low-cristobalite SiO2(101) with 4.9 single silanol groups per square nanometre, reaction Zr-O-H* + HfCl4 → Zr-O-HfCl3* + HCl (next cycle's ligand exchange; following O-H* + ZrCl4 → O-ZrCl3* + HCl and then O-ZrCl3* + H2O → O-ZrCl2(OH)* + HCl and then O-ZrCl2(OH)* + H2O → O-ZrCl(OH)2* + HCl and then O-ZrCl(OH)2* + H2O → O-Zr(OH)3* + HCl; the grafted Zr is bonded to one O and one OH of the surface), 1.63 nm² cell | r2SCAN+rVV10 (remark: not checked against measurements) | reactant adsorption energy (negative if bound): -2.10 eV | reaction energy after desorption of the gaseous product, relative to the separated reactants: -0.65 eV | reaction energy for the lowest-energy site found, between separated reactants and separated products: -0.73 eV | energy of reaction from isolated reactants to adsorbed products, before any product desorbs: -0.88 eV | ΔE_des of the gaseous product: 0.23 eV
β-Si3N4(0001) substrate with reactive-site densities of 6.0 NH2/nm² and 6.0 NH/nm², reaction N-H* + WCl5 → N-WCl4* + HCl (first ligand exchange), 1.50 nm² cell | HSE06-D3(BJ)//r2SCAN+rVV10 with a ωB97M-V cluster correction (remark: not checked against measurements) | reactant adsorption energy (negative if bound): -1.71 eV | energy of reaction from isolated reactants to adsorbed products, before any product desorbs: -1.23 eV
bare Si0.5Ge0.5(001)-2×1 surface, reaction Si2H6(g) → Si2H5* + H* (dissociative adsorption) at the two atoms of one dimer (bare Si and bare Si), 2.46 nm² cell | rev-vdW-DF2//r2SCAN+rVV10 (remark: not checked against measurements; one random arrangement of the alloy) | reactant adsorption energy (negative if bound): -0.57 eV | reaction energy with the separated reactants as the zero of energy, to the product: -2.15 eV
hydrogen-passivated germanium (110) surface outside the reaction site, reaction GeH3C4H9(g) → GeH2C4H9* + H* (dissociative adsorption) at two bonded surface atoms (bare Ge and bare Ge), 1.36 nm² cell | HSE06-D3(BJ)//r2SCAN+rVV10 (remark: not checked against measurements) | reactant adsorption energy (negative if bound): -0.76 eV | reaction energy with the separated reactants as the zero of energy, to the product: -2.09 eV
slab of Si(110) whose top-layer atoms are each capped with one H, etch step (*Si)(*SiH)2SiH + CF2(g) → (*SiH)2SiH-CF2-*Si (CF2 inserting into the Si-Si back bond), 1.25 nm² cell | r2SCAN+rVV10 (remark: not checked against measurements) | E_ads of the reactant (negative if bound): -0.16 eV | product energy minus the sum of the isolated reactant energies: -1.30 eV
hydroxylated monoclinic HfO2(001) surface with a bridging OH density of 7.6 nm⁻², reaction O-Hf(C5H5)(NMe2)2* + H2O → O-Hf(C5H5)(NMe2)(OH)* + HNMe2 (co-reactant's ligand exchange; following O-H* + HfCp(NMe2)3 → O-Hf(C5H5)(NMe2)2* + HNMe2; the grafted Hf is bonded to two O and one OH of the surface), 1.06 nm² cell | RPBE//r2SCAN+rVV10 (remark: not checked against measurements) | reactant adsorption energy (negative if bound): -0.20 eV | reaction energy after desorption of the gaseous product, relative to the separated reactants: -1.44 eV | reaction energy for the lowest-energy site found, between separated reactants and separated products: -2.05 eV | energy of reaction from isolated reactants to adsorbed products, before any product desorbs: -0.57 eV | ΔE_des of the gaseous product: -0.87 eV
non-crystalline InGaZnO4 with 6.9 surface OH per nm², reaction O-AlMeCl* + H2O → O-AlCl(OH)* + CH4 (co-reactant's ligand exchange; following O-H* + AlMe2Cl → O-AlMeCl* + CH4; the grafted Al is bonded to one O and one OH of the surface), 1.16 nm² cell | HSE06-D3(BJ)//r2SCAN+rVV10 (remark: not checked against measurements; one patch of a glass that a learned potential made) | reactant adsorption energy (negative if bound): -0.81 eV
fluorinated (010)-oriented beta-phase Ga2O3, fluorine areal density 11.6×10¹⁴ cm⁻², ligand transfer F* + AlCl(CH3)2 → Cl* + AlF(CH3)2, which hands Cl to a top Ga atom (originally bonded to 3 F and 2 O; already with 2 Cl in place of as many F), 1.37 nm² cell | rev-vdW-DF2//r2SCAN+rVV10 (remark: not checked against measurements; the surface is metastable, as it has a lower form) | reactant adsorption energy before reaction (negative means binding): -1.89 eV
hydroxylated α-Al2O3(0001) surface (15.3 bridging OH nm⁻²), reaction O-H* + Zr(NMe2)4 → O-Zr(NMe2)3* + HNMe2 (first ligand exchange), 1.37 nm² cell | rev-vdW-DF2//r2SCAN+rVV10 (remark: not checked against measurements) | reactant adsorption energy (negative if bound): -1.12 eV | reaction energy after desorption of the gaseous product, relative to the separated reactants: -1.88 eV | energy of reaction from isolated reactants to adsorbed products, before any product desorbs: -1.63 eV
bare Si0.75Ge0.25(001)-2×1 surface, reaction AsH3(g) → AsH2* + H* (dissociative adsorption) at the two atoms of one dimer (bare Si and bare Si), 2.41 nm² cell | HSE06-D3(BJ)//r2SCAN+rVV10 (remark: not checked against measurements; one random arrangement of the alloy) | reactant adsorption energy (negative if bound): -1.17 eV | reaction energy with the separated reactants as the zero of energy, to the product: -2.53 eV
OH-covered wurtzite ZnO(0001) with 5.6 bridging OH groups per nm², reaction O-H* + GaEt3 → O-GaEt2* + C2H6 (first ligand exchange), 1.08 nm² cell | rev-vdW-DF2//r2SCAN+rVV10 (remark: not checked against measurements; the polar slab has an unscreened field) | reactant adsorption energy (negative if bound): -1.41 eV | reaction energy after desorption of the gaseous product, relative to the separated reactants: -2.06 eV | reaction energy for the lowest-energy site found, between separated reactants and separated products: -2.16 eV | energy of reaction from isolated reactants to adsorbed products, before any product desorbs: -2.25 eV | ΔE_des of the gaseous product: 0.19 eV
fluorinated (111) surface of cubic bixbyite In2O3, 3.4 F atoms/nm², ligand transfer F* + Si(CH3)3(NMe2) → NMe2* + SiF(CH3)3, which hands NMe2 to a top In atom (originally bonded to 3 O and 3 F), 1.78 nm² cell | r2SCAN+rVV10 (remark: not checked against measurements) | reactant adsorption energy before reaction (negative means binding): -1.06 eV | energy of reaction from the isolated reactants to the adsorbed products, without desorption: 0.22 eV | ΔE_rxn (separated reactants → separated products, lowest-energy surface configuration found): -0.31 eV